Calculated properties

Compound, Space group, Theory, Result
zincblende beryllium oxide, -, r2SCANh, magnetic moment 0.00 μB/atom
Ag3CoCl8, R-3, r2SCAN+U, density 3.64 g/cm³; energy above competing phases 22 meV/atom
Hf2Sn2S5, C2/m, r2SCAN+rVV10, magnetic moment 0.00 μB/atom
Ti2H3, P-4m2, PBE, volume 8.4 Å³/atom
K2ZnSn, Cmcm, r²SCAN, volume 35.5 Å³/atom
Rb2ReCl6, Fm-3m, r2SCAN+rVV10, formation energy -1.68 eV/atom
LiMn3O6, P1, r2SCAN+U, formation energy -1.98 eV/atom
Mn4NBr5, P-3m1, r2SCAN+U+rVV10, formation energy -0.99 eV/atom